{"formula": "amorphous gallium zinc oxide with an atomic Ga:Zn ratio of 5:1", "case": "O atom (bonded to 3 Ga; 2.49 Å from the defect) at an O vacancy with one H 4.0 Å away (charge +1; as H on metal; the missing O was bonded to 3 Ga; the metals nearest to the vacant site are Ga at 1.7 Å, Ga at 2.1 Å, Ga at 2.4 Å, Ga at 3.0 Å and Ga at 3.4 Å)", "xc": "r²SCAN", "remark": "such values missed their lab check; a learned potential made the glass; includes a lasting rearrangement of the glass", "NQCC C_Q for ¹⁷O [MHz]": 3.63, "electric field gradient asymmetry parameter": 0.40}
{"formula": "amorphous indium zinc oxide with an atomic In:Zn ratio of 1:1", "case": "O atom (neighbours Zn at 1.93 Å (which has 4 O), Zn at 1.94 Å (3 O), Zn at 2.15 Å (4 O), In at 2.22 Å (5 O); 2.66 Å from the defect) at an O vacancy holding one H (charge +1; as H on metal; the missing O was bonded to 1 In and 3 Zn; nearest metals In at 1.8 Å, Zn at 2.1 Å, Zn at 2.3 Å, Zn at 3.1 Å and Zn at 3.3 Å)", "xc": "HSE06 on r2SCAN geometries", "remark": "such values missed their lab check; a learned potential made the glass; includes a lasting rearrangement of the glass", "NQCC C_Q for ¹⁷O [MHz]": -3.64, "electric field gradient asymmetry parameter": 0.56}
{"formula": "a-InGaZnO (In:Ga:Zn = 1:3:2)", "case": "O atom (bonded to 1 In and 2 Ga; 3.78 Å from the defect) at interstitial H (charge -1; as a hydroxyl; nearest metals Zn at 2.3 Å, Zn at 2.4 Å, Ga at 2.6 Å, In at 2.6 Å and In at 3.0 Å)", "xc": "r²SCAN", "remark": "such values missed their lab check; a learned potential made the glass; metals trap two of the electrons, and in HSE06 such forms are almost never as stable as charge +1", "NQCC C_Q for ¹⁷O [MHz]": 5.05, "electric field gradient asymmetry parameter": 0.62}
{"formula": "amorphous In-Ga-Zn oxide (In:Ga:Zn = 3:1:2)", "case": "O atom (bonded to 1 In, 1 Ga and 1 Zn; 2.93 Å from the defect) at an O vacancy with one H 4.4 Å away (charge -1; as H on metal; the missing O was bonded to 3 In; the metals nearest to the vacant site are In at 1.5 Å, In at 2.2 Å, Ga at 2.5 Å, In at 2.7 Å and In at 3.5 Å)", "xc": "LAK on r2SCAN geometries", "remark": "such values missed their lab check; a learned potential made the glass; it may ionize in a larger cell; metals trap two of the electrons, and in HSE06 such forms are almost never as stable as charge +1; includes a lasting rearrangement of the glass; the sign means little, as η is near 1", "NQCC C_Q for ¹⁷O [MHz]": -3.35}
{"formula": "amorphous indium gallium oxide with an atomic In:Ga ratio of 2:1", "case": "O atom (bonded to 3 In and 1 Ga; 2.68 Å from the defect) at interstitial H (charge -1; as H on metal; nearest metals In at 1.8 Å, In at 1.8 Å, Ga at 3.0 Å, Ga at 3.1 Å and In at 3.3 Å)", "xc": "HSE06 on r2SCAN geometries", "remark": "such values missed their lab check; a learned potential made the glass; usually not the lowest form at this charge", "NQCC C_Q for ¹⁷O [MHz]": -2.47}
{"formula": "amorphous In-Ga-Zn oxide (In:Ga:Zn = 2:1:3)", "case": "O atom (bonded to 2 Ga and 2 Zn; 2.83 Å from the defect) at an O vacancy (charge 0; the missing O was bonded to 1 In, 1 Ga and 1 Zn; nearest metals Ga at 1.7 Å, Zn at 1.7 Å, In at 2.2 Å, In at 3.0 Å and Zn at 3.3 Å)", "xc": "r²SCAN", "remark": "such values missed their lab check; a learned potential made the glass", "NQCC C_Q for ¹⁷O [MHz]": 1.69, "electric field gradient asymmetry parameter": 0.86}
{"formula": "a-InGaZnO (In:Ga:Zn = 2:1:1)", "case": "O atom (bonded to 1 In, 1 Ga and 2 Zn; 3.04 Å from the defect) at an O vacancy holding one H (charge -1; as H on metal; the missing O was bonded to 3 In and 1 Zn; nearest metals In at 1.8 Å, In at 2.1 Å, Zn at 2.2 Å, In at 2.3 Å and Ga at 3.2 Å)", "xc": "r²SCAN", "remark": "such values missed their lab check; a learned potential made the glass; it may ionize in a larger cell; metals trap two of the electrons, and in HSE06 such forms are almost never as stable as charge +1", "NQCC C_Q for ¹⁷O [MHz]": 3.94, "electric field gradient asymmetry parameter": 0.35}
{"formula": "amorphous In-Zn oxide (In:Zn = 5:1)", "case": "O atom (bonded to 2 In and 2 Zn; 3.44 Å from the defect) at an O vacancy holding one H (charge +1; as H on metal; the missing O was bonded to 2 In and 2 Zn; nearest metals Zn at 1.9 Å, In at 2.2 Å, In at 2.3 Å, Zn at 2.7 Å and In at 3.8 Å)", "xc": "LAK on r2SCAN geometries", "remark": "such values missed their lab check; a learned potential made the glass", "NQCC C_Q for ¹⁷O [MHz]": 2.45}
{"formula": "amorphous indium zinc oxide with an atomic In:Zn ratio of 2:1", "case": "O atom (bonded to 4 In; 3.10 Å from the defect) at interstitial H (charge +1; as a hydroxyl; nearest metals Zn at 2.3 Å, In at 2.6 Å, In at 2.7 Å, In at 2.8 Å and In at 3.0 Å)", "xc": "r²SCAN", "remark": "such values missed their lab check; a learned potential made the glass", "NQCC C_Q for ¹⁷O [MHz]": -2.22, "electric field gradient asymmetry parameter": 0.84}
{"formula": "a-InGaZnO (In:Ga:Zn = 2:3:1)", "case": "O atom (neighbours Ga at 1.93 Å (which has 5 O), Zn at 1.98 Å (4 O), In at 2.14 Å (6 O); 3.54 Å from the defect) at an O vacancy with one H 2.0 Å away (charge -1; as H on metal; the missing O was bonded to 1 In and 2 Ga; the metals nearest to the vacant site are In at 1.5 Å, Ga at 2.0 Å, Ga at 2.6 Å, Zn at 3.3 Å and Ga at 3.4 Å)", "xc": "LAK on r2SCAN geometries", "remark": "such values missed their lab check; a learned potential made the glass; it may ionize in a larger cell; metals trap two of the electrons, and in HSE06 such forms are almost never as stable as charge +1", "NQCC C_Q for ¹⁷O [MHz]": -3.15, "electric field gradient asymmetry parameter": 0.40}
{"formula": "amorphous Ga-Zn oxide (Ga:Zn = 1:1)", "case": "O atom (bonded to 1 Ga and 3 Zn at 1.94 to 2.05 Å), defect-free, quenched sample 6", "xc": "r²SCAN", "remark": "such values missed their lab check; a learned potential made the glass", "NQCC C_Q for ¹⁷O [MHz]": 1.56, "electric field gradient asymmetry parameter": 0.64}
{"formula": "a-InGaZnO (In:Ga:Zn = 1:2:1)", "case": "O atom (bonded to 1 In, 1 Ga and 1 Zn at 1.82 to 2.12 Å), undefected host, quenched structure no. 7", "xc": "r²SCAN", "remark": "such values missed their lab check; a learned potential made the glass", "NQCC C_Q for ¹⁷O [MHz]": 4.54, "electric field gradient asymmetry parameter": 0.35}